First-principles data

Task: estimate the r2SCAN+rVV10 result for atomic Cl adsorbed on bare anatase TiO2(101) (areal density of adsorbates: 0.86 nm⁻²).
Answer: shortest bond from adsorbate Cl to surface Ti 2.53 Å

Task: estimate the rev-vdW-DF2 result for Ti(NH2)CpCl3 adsorbed on N/Ti-terminated TiN(100).
Answer: shortest bond from adsorbate Cl to surface Ti 2.52 Å, shortest bond from adsorbate N to surface Ti 2.20 Å, longest Ti-C bond length within the adsorbate 2.41 Å, C-C bond length within the adsorbate 1.42 Å, longest Ti-Cl bond length within the adsorbate 2.49 Å and Ti-N bond length within the adsorbate 2.11 Å